Calculated properties

We ran DFT (PBEsol) on IrRh₄Al₅ (P4/mmm, #123) (remark: without LO-TO splitting) and found that its ω_max(Γ) is 419 1/cm.

We ran DFT (PBEsol) on ZrMoWO₈ (Cm, #8) and found that its low-frequency dielectric constant is 16.8.